We ran DFT (r2SCAN) on monoclinic ordered Cs<sub>2</sub>Cd<sub>0.5</sub>Zn<sub>0.5</sub>Ge (C2/m) (-3% biaxial strain parallel to (001)) and found that its hole mass (harmonic mean over directions) is 0.545 m_e, its energy relative to the unstrained cell is 6.423 meV/atom and its mean in-plane stress, positive in tension is -0.866 GPa. When Nb2MoWSe8 (Pm) (+2% biaxial strain in the (001) plane) is calculated with MVS (remark: doubtful: the cells may differ in a second way, such as a distortion that only some of them made, so their differences needn't come from the stated change), the reflectance at 589 nm is 35.02 %, the refractive index at 589 nm is 3.751, the extinction coefficient at 589 nm is 0.720, the refractive index at 193 nm is 1.713 and the extinction coefficient at 193 nm is 2.153. When cubic Pd<sub>7</sub>Nb (Fm-3m) (pressurized to 3 GPa) is calculated with DFT (r2SCAN), the bulk modulus is 218 GPa. When Sc3Ti3FeBiSb (P-6) is calculated with DFT (PBEsol), the volume is 19.7 Å³ per atom. We ran DFT (PBEsol) on tetragonal AlAgGeS<sub>4</sub> (I-4) (uniaxial [001] strain of -1%) and found that its electron effective mass is 0.34 electron masses. We ran PBEsol+DMFT on rhombohedral CrSb<sub>2</sub>Se<sub>6</sub> (R3) and found that its computed band gap is 0.00 eV. When rhombohedral HfPbS<sub>3</sub> (R-3) is calculated with DFT-LDA (remark: doubtful: it includes the strain energy of another functional's geometry), the formation energy is -1.22 eV per atom. When orthorhombic Ir<sub>3</sub>FeHf<sub>2</sub> (Cmmm) (+1.5% [001] uniaxial strain, lateral dimensions fixed) is calculated with DFT (r2SCAN), the magnetic moment is 0.42 μB per atom.